Calculated properties

According to r2SCAN+rVV10, orthorhombic CrCs<sub>3</sub>Se<sub>4</sub> (Aem2, No. 39) has a Cr magnetic moment of 1.34 Bohr magnetons.
According to r2SCAN+rVV10, orthorhombic CuK<sub>3</sub>Cl<sub>5</sub> (Ibam, No. 72) has a Cu magnetic moment of 0.59 Bohr magnetons.
At the r2SCAN+U level, monoclinic Au<sub>2</sub>FeF<sub>8</sub> (P2<sub>1</sub>/c, No. 14) shows a Fe magnetic moment of 4.00 Bohr magnetons and an Au magnetic moment of -0.22 Bohr magnetons.
At the r2SCAN+rVV10 level, Cs2NaCdAs2 (Ibam) shows an As magnetic moment of 0.20 Bohr magnetons.
According to DFT-r2SCAN, fcc Fe<sub>23</sub>B<sub>6</sub> has a B magnetic moment of -0.22 Bohr magnetons.
According to r2SCAN+rVV10, trigonal Pu<sub>3</sub>SeBr<sub>7</sub> (P3m1, No. 156) has a Pu magnetic moment of 4.79 Bohr magnetons and a Se magnetic moment of -0.10 Bohr magnetons.
At the r2SCAN+rVV10 level, orthorhombic RePOCl<sub>8</sub> (Pnma, No. 62) shows a Re magnetic moment of 1.04 Bohr magnetons.
At the r2SCAN+U level, rhombohedral Cu<sub>2</sub>CoFe<sub>3</sub>P<sub>6</sub>O<sub>24</sub> (R3, No. 146) shows a Co magnetic moment of -3.01 Bohr magnetons.
According to DFT-r2SCAN, L12 GaNi<sub>3</sub> has a Ni magnetic moment of 0.38 Bohr magnetons.
According to DFT-r2SCAN, TiCrMn2 (P4/mmm) has a Ti magnetic moment of -1.10 Bohr magnetons, a Cr magnetic moment of -2.91 Bohr magnetons and a Mn magnetic moment of 3.20 Bohr magnetons.
According to r2SCAN+rVV10, triclinic Pa<sub>2</sub>RbBr<sub>8</sub> (P-1, No. 2) has a Pa magnetic moment of 1.31 Bohr magnetons.
At the DFT-r2SCAN level, Cs3NpF6 (C2/m) shows a Np magnetic moment of 3.43 Bohr magnetons.
According to DFT-r2SCAN, tetragonal Ga<sub>2</sub>ZnRh<sub>4</sub>Fe (P4/mmm, No. 123) has a Fe magnetic moment of 3.41 Bohr magnetons and a Rh magnetic moment of 0.34 Bohr magnetons.
According to DFT-r2SCAN, Ra3Re2O9 (R-3m) has a Re magnetic moment of 0.38 Bohr magnetons.
According to r2SCAN+rVV10, orthorhombic Bi<sub>2</sub>AlY<sub>5</sub> (Pbam, No. 55) has an Al magnetic moment of -0.08 Bohr magnetons and a Bi magnetic moment of -0.04 Bohr magnetons.
At the DFT-r2SCAN level, orthorhombic ZnIrNi<sub>14</sub> (Amm2, No. 38) shows an Ir magnetic moment of 0.48 Bohr magnetons and a Zn magnetic moment of -0.03 Bohr magnetons.
According to r2SCAN+rVV10, triclinic C<sub>26</sub>H<sub>38</sub>CuN<sub>4</sub>O<sub>8</sub> (P1, No. 1) has a Cu magnetic moment of 0.66 Bohr magnetons.
At the r2SCAN+U level, rhombohedral Pu<sub>3</sub>PdRb<sub>2</sub>O<sub>12</sub> (R-3, No. 148) shows a Pd magnetic moment of 0.05 Bohr magnetons and a Pu magnetic moment of 1.97 Bohr magnetons.
According to DFT-r2SCAN, rhombohedral PuGaF<sub>6</sub> (R-3m, No. 166) has a Pu magnetic moment of 4.40 Bohr magnetons.
At the r2SCAN+U level, trigonal MnMg<sub>2</sub>K<sub>3</sub>F<sub>9</sub> (P-3m1, No. 164) shows a Mn magnetic moment of 4.25 Bohr magnetons.
According to r2SCAN+U, TlBaNpCl6 (P-31c) has a Np magnetic moment of 3.70 Bohr magnetons.
According to r2SCAN+U+rVV10, trigonal MnAgCsCl<sub>6</sub> (P312, No. 149) has an Ag magnetic moment of -0.53 Bohr magnetons, a Mn magnetic moment of 4.29 Bohr magnetons and a Cl magnetic moment of -0.15 Bohr magnetons.
According to r2SCAN+rVV10, triclinic C<sub>14</sub>H<sub>22</sub>CoN<sub>4</sub>O<sub>10</sub> (P-1, No. 2) has a Co magnetic moment of 2.59 Bohr magnetons.
At the r2SCAN+U level, monoclinic Fe<sub>3</sub>CoCa<sub>2</sub>Sr<sub>2</sub>O<sub>12</sub> (Pm, No. 6) shows a Co magnetic moment of 2.47 Bohr magnetons.
According to r2SCAN+U, monoclinic Np<sub>2</sub>Cs<sub>3</sub>OCl<sub>10</sub> (C2/m, No. 12) has an O magnetic moment of -0.13 Bohr magnetons.
At the r2SCAN+U level, trigonal VCa<sub>2</sub>K<sub>3</sub>F<sub>9</sub> (P-3m1, No. 164) shows a V magnetic moment of 2.26 Bohr magnetons.
At the r2SCAN+U level, monoclinic FeCo<sub>3</sub>O<sub>8</sub> (Cc, No. 9) shows a Fe magnetic moment of 3.55 Bohr magnetons.
At the DFT-r2SCAN level, tetragonal UBiCaO<sub>2</sub> (I4mm, No. 107) shows a Bi magnetic moment of -0.04 Bohr magnetons and an O magnetic moment of -0.04 Bohr magnetons.
At the DFT-r2SCAN level, cubic AlNiCoV (F-43m, No. 216) shows a V magnetic moment of 1.03 Bohr magnetons, a Co magnetic moment of 1.33 Bohr magnetons and a Ni magnetic moment of 0.67 Bohr magnetons.
According to r2SCAN+rVV10, monoclinic ReTlCl<sub>6</sub> (C2/c, No. 15) has a Tl magnetic moment of -0.03 Bohr magnetons and a Re magnetic moment of 1.28 Bohr magnetons.
At the DFT-r2SCAN level, tetragonal Cr<sub>2</sub>MoW (P4/mmm, No. 123) shows a W magnetic moment of -0.21 Bohr magnetons, a Mo magnetic moment of -0.28 Bohr magnetons and a Cr magnetic moment of 0.43 Bohr magnetons.
At the DFT-r2SCAN level, rhombohedral Ru<sub>2</sub>Ni<sub>15</sub>Y<sub>2</sub> (R-3m, No. 166) shows an Y magnetic moment of -0.08 Bohr magnetons and a Ru magnetic moment of 1.01 Bohr magnetons.